Calculated properties

BaLaScZrO6 (space group Pc) was studied in r2SCAN meta-GGA, where its total magnetic moment per atom equals 0.0 μ_B/atom.

The (110) face of LiAl2TaN4 (space group Pmn2_1) was studied in r2SCAN meta-GGA, where its E_surf equals 1.6 J/m^2.

KTaSeS (space group P6_3mc) was studied in r²SCAN+rVV10, where its total magnetic moment per atom equals 0.0 μ_B/atom.

Within DFT (PBEsol), Ba2BiH2 (space group I4/mmm) is found to have an atomic volume of 27 Å^3/atom.

Within r2SCAN meta-GGA, SrAgInP2 (space group P3m1) is found to have an atomic volume of 24 Å^3/atom.

Within r2SCAN meta-GGA, Na2SnS2F2 (space group R-3m) is found to have a density of 3.25 g cm⁻³, a decomposition energy ΔE_d (compound minus competing phases) of 99 meV/atom and an energy of cohesion of 3.67 eV/atom.

Within r2SCAN meta-GGA, Zn3BeS4 (space group P-43m) is found to have a density of 3.81 g cm⁻³, a decomposition energy ΔE_d (compound minus competing phases) of 20 meV/atom and an energy of cohesion of 3.53 eV/atom.

Ra2FeWO6 (space group I4/mmm) was studied in r²SCAN+U, where its computed bandgap equals 2.0 eV.

Within HSE06, intrinsic part, bands filled at 300 K, FeB-type HfSi (space group Pnma) is found to have a spin Hall conductivity (HSE06) of -1165 ħ/e S/cm and a SHC for spin along the spin-current direction (HSE06) of 171 ħ/e S/cm.

The (110) surface of Ta3Nb3V2Ir8Ge8 (space group P-4) was studied in r2SCAN meta-GGA, where its work function equals 4.5 eV.

Within r2SCAN meta-GGA, rutile CuF2 (space group P4_2/mnm) is found to have a shear modulus μ of 18 GPa and an elastic modulus (E) of 49 GPa.

Ir2Pt3P10 (space group Pc) was studied in r2SCAN meta-GGA, where its shear modulus μ equals 135 GPa and its elastic modulus (E) equals 330 GPa.

MnBe2As2 (space group P-3m1) was studied in r2SCAN meta-GGA, where its maximum magnetic moment on an individual atom equals 4.35 μ_B, its magnetization equals 0.00 T, its absolute value of the spin polarization at E_F equals 0.00 % and its energetic preference for ferromagnetism over the lowest-lying alternative ordering equals -45.9 meV per magnetic atom.

The (101) face of GeSeS (space group C2) was studied in r2SCAN meta-GGA (remark: perhaps lowered by a distortion), where its E_surf equals 0.2 J/m^2.

Within r2SCAN meta-GGA, YSc6Se8 (space group P6_3mc) is found to have a median-to-maximum ratio of the plasma frequencies along the three principal axes of 1, a solar absorptivity of a planar surface of 59 %, a light transmittance τ_v of a layer of thickness 10 nm under daylight illumination of 78 %, a plasmonic quality factor −ε_1/ε_2 at 633 nm of 0.09, an optical reflectance for 633 nm light of 29 % and a ΔR between polarizations at 633 nm of 10 points.

CaNb2CN2 (space group P6_3/mmc) was studied in r²SCAN, harmonic, where its lowest zone-center optical phonon frequency from r2SCAN (imaginary modes shown as negative) equals 71 cm^-1, its ω_max(Γ) (r2SCAN, no LO-TO splitting) equals 670 cm^-1, its lowest wavenumber of the cell-doubling phonons calculated with r2SCAN (negative if imaginary) equals 46 cm^-1, its largest imaginary phonon frequency (r2SCAN, given as negative, 0 if none) equals 0 cm^-1, its highest phonon frequency calculated with r2SCAN equals 670 cm^-1 and its r2SCAN phonon frequency averaged over all modes equals 364 cm^-1.

MnSnGeO6 (space group P4_2nm) was studied in r²SCAN+U, where its density equals 6.19 g cm⁻³ and its decomposition energy ΔE_d (compound minus competing phases) equals 42 meV/atom.

Within r²SCAN+rVV10, MgSiN2 (space group P4_12_12) is found to have a formation energy per atom of -1.4 eV/atom.

KGa3Al2SnP6 (space group P3m1) was studied in HSE06 hybrid DFT, where its computed bandgap equals 1.2 eV.

Within TASK, RaCdSiS4 (space group Ama2) is found to have a TASK-calculated energy separation between the lowest direct gap and the fundamental gap of 0.00 eV.

LiNi3O4 (space group Pm-3m) was studied in r2SCAN meta-GGA, where its density equals 6.06 g cm⁻³, its decomposition energy ΔE_d (compound minus competing phases) equals 75 meV/atom, its energy of cohesion equals 4.65 eV/atom and its density of states at the Fermi level equals 0.28 per eV per atom.

Mg4GeSe5 (space group I4/m) was studied in r²SCAN+rVV10, where its formation energy per atom equals -1.2 eV/atom.

CsPbCu4Br7 (space group F-43m) was studied in r²SCAN+rVV10, where its formation energy per atom equals -0.8 eV/atom.

As2O3 (space group P2_1) was studied in DD-RSH-CAM with spin-orbit coupling, where its computed bandgap equals 5.9 eV. Experimentally, As2O3 (phase not stated) has a band gap of 4.0 eV (approximate value).